Pd<sub>2</sub>LaBaAs<sub>2</sub> [P-3m1] by r2SCAN → formation energy from the elements -1.3 eV per atom
Nb<sub>3</sub>Ho<sub>2</sub>Ge<sub>4</sub> [Pnma] by r2SCAN → ⟨q<sub>Bader</sub>⟩(Ho) 1.47 e, ⟨q<sub>Bader</sub>⟩(Nb) 0.77 e, ⟨q<sub>Bader</sub>⟩(Ge) -1.32 e
AuPd<sub>4</sub>Ni [Pmmm] by r2SCAN → formation energy from the elements 0.0 eV per atom
MnGe<sub>2</sub>O<sub>6</sub> [P4<sub>2</sub>/mnm] by r2SCAN+U shifted to the HSE06 gap → calculated onset energy in excess of the band gap E<sub>g</sub> 0.89 eV, threshold energy for direct absorption of 10 per micrometer 3.88 eV, direct contribution to the absorption coefficient at 589 nm 0.00 per μm, limiting efficiency of a 0.5-micrometre-thick solar cell based on the direct absorption spectrum 1.5 %
Co<sub>3</sub>Fe<sub>5</sub> [P4/mmm] by r2SCAN → orbital-resolved DOS at E<sub>F</sub> for Fe 3d (eV⁻¹ per Fe atom) 0.34, orbital-resolved DOS at E<sub>F</sub> for Co 3d (eV⁻¹ per Co atom) 0.14
BiY<sub>6</sub>As<sub>2</sub>Te<sub>3</sub> [C2/m] by r2SCAN+rVV10 → average Bader volume per Y atom 16.7 Å³, average Bader volume per Bi atom 41.4 Å³, average Bader volume per As atom 34.8 Å³, average Bader volume per Te atom 41.0 Å³
Ga<sub>4</sub>Zn<sub>4</sub>Sc<sub>3</sub> [Immm] by r2SCAN → volume-specific absorption cross-section σ<sub>abs</sub>/V of a small sphere in H₂O (400–700 nm) 13 μm²/μm³, volume-specific absorption cross-section σ<sub>abs</sub>/V of a small sphere in H₂O (700–1350 nm) 5.4 μm²/μm³
Au<sub>5</sub>LaS<sub>4</sub> [P-1] by HSE06 → calculated energy band gap 1.6 eV
Al<sub>2</sub>Ba<sub>3</sub>P<sub>4</sub> [C2/c] by r2SCAN+rVV10 → elastic stiffness constant C<sub>46</sub> -1.5 GPa
Y-SnCsI<sub>3</sub> by HSE06 → calculated smallest direct band-gap energy E<sub>g</sub>,dir 2.76 eV, bandgap calculated with spin–orbit coupling (SOC) 2.52 eV, calculated direct band gap with SOC 2.57 eV
HgAc<sub>2</sub>O<sub>2</sub> [I4/mmm] by r2SCAN+rVV10 → formation energy from the elements -2.6 eV per atom
YLaCl<sub>6</sub> [R-3] by r2SCAN+rVV10 → electric field gradient V<sub>zz</sub> at La -0.99 ×10²¹ V/m², electric field gradient asymmetry η at the lanthanum nucleus 0.00, absolute value of the nuclear quadrupole coupling constant of lanthanum 4.94 MHz, highest ν<sub>NQR</sub>(La) 1.06 MHz, electric field gradient V<sub>zz</sub> at Y -0.42 ×10²¹ V/m², electric field gradient asymmetry η at the yttrium nucleus 0.00